{"formula": "CaNiIn", "sg": "Pnma", "xc": "r²SCAN", "ε′(633 nm)": -2.7, "imaginary permittivity ε″ at 633 nm": 14}